First-principles data

We ran r²SCAN on an O atom (bonded to 3 In; 3.43 Å from the defect) at an O vacancy with one H 4.1 Å away (charge -1; as H on metal; the missing O was bonded to 1 In and 2 Ga; the metals nearest to the vacant site are In at 1.6 Å, In at 1.6 Å, In at 2.9 Å, In at 3.2 Å and Ga at 3.5 Å) in non-crystalline In-Ga oxide of metal composition In:Ga = 2:1 (remark: such values missed their lab check; a learned potential made the glass; metals trap two of the electrons, and in HSE06 such forms are almost never as stable as charge +1; the sign means little, as η is near 1) and found that its quadrupole coupling C_Q of ¹⁷O is -4.24 MHz and its field-gradient asymmetry η is 0.95. We ran HSE06 on a Cd–Cd defect pair (Cd_Ga–Cd_Ga) in GaP (charge -1, spin 1/2, about C2v symmetry, nucleus: Ga with 4 P at 2.30 to 2.37 Å, 2.3 Å from the atom with the most spin, mean of 2 alike) (remark: the isotropic part lacks core polarization) and found that its isotropic ⁶⁹Ga hyperfine coupling a is -44.1 MHz and its axial ⁶⁹Ga hyperfine coupling b (A∥ = a + 2b) is -1.17 MHz. We ran PBEsol on HSE06 geometries on C on O's site next to C on O's site in monoclinic ZrO2 in P21/c (charge -1, spin 1/2, on the O site with 4 Zr at a mean 2.21 Å and the O site with 3 Zr at a mean 2.09 Å, about C1 symmetry, nucleus: Zr with 6 O at 2.11 to 2.21 Å and 1 C at 2.41 Å, 2.95 Å from the atom with the most spin) (remark: this charge is never the stable one) and found that its net spin on the atom (in its Voronoi cell) is 0.068 electrons. When MeOH adsorbed on AlN(0001), with three F for every four top Al atoms (coverage 1.00 × 10¹⁴ cm⁻², molecular state) is calculated with rev-vdW-DF2//r2SCAN+rVV10 (remark: not checked against measurements; the slab has an unscreened polarization field; a bond of the surface opens), the adsorption energy (negative if bound) is -2.22 eV. We ran r2SCAN-D4//ωB97X-D3(BJ) on the gas-phase dissociation Co(CO)(NO)(NMe3) → Co(CO)(NMe3) + NO (remark: not checked against measurements) and found that its bond dissociation energy at 0 K is 2.34 eV. We ran r2SCAN+rVV10 on a surface Mo atom (bonded to 10 Mo, and to N of the adsorbate; 0.2 Å above the adsorbate-free surface's top heavy atom) beside intact adsorbed Mo(NMe2)4 on clean Mo(110) (0.89 nm⁻² coverage) (remark: partly dissociated, with a bond stretched by over 18%) and found that its shortest bond length Mo-Mo is 2.68 Å, its longest bond length Mo-Mo is 3.21 Å and its bond length Mo-N (to the adsorbate) is 2.17 Å. We ran r²SCAN on an O atom (bonded to 2 In and 2 Zn; 3.45 Å from the defect) at an O vacancy holding one H (charge +1; as H on metal; the missing O was bonded to 1 In and 3 Zn; nearest metals Zn at 1.8 Å, Zn at 1.8 Å, Zn at 2.0 Å, In at 2.4 Å and Ga at 3.6 Å) in a-InGaZnO (In:Ga:Zn = 1:1:4) (remark: not checked against measurements; a learned potential made the glass; without the cell's charged background, about 0.2 eV higher per unit of positive charge; with the core hole its sign may differ) and found that its initial-state O 1s binding-energy shift (relative to its element's mean in the defect-free film) is 0.80 eV and its initial-state O 1s binding-energy shift (relative to the same atom without the defect) is 0.00 eV. We ran r²SCAN on an O atom (bonded to 2 In and 1 Ga; 2.96 Å from the defect) at an O vacancy holding one H (charge -1; as H on metal; the missing O was bonded to 1 In and 2 Ga; nearest metals Ga at 1.3 Å, Ga at 2.0 Å, In at 2.2 Å, Ga at 3.5 Å and Ga at 3.6 Å) in non-crystalline In-Ga oxide of metal composition In:Ga = 1:5 (remark: such values missed their lab check; a learned potential made the glass; metals trap two of the electrons, and in HSE06 such forms are almost never as stable as charge +1) and found that its quadrupole coupling C_Q of ¹⁷O is 5.48 MHz and its field-gradient asymmetry η is 0.47.